Within DFT-HSE06, trigonal Rb3HoAs2O8 [P-3m1, no. 164] (remark: 4f levels left out) is found to have a computed E_g (direct) of 5.85 eV. Within DFT-r2SCAN, orthorhombic SnNb2Ti3 [Cmmm, no. 65] is found to have a N(E_F) with SOC of 1.06 per eV per atom.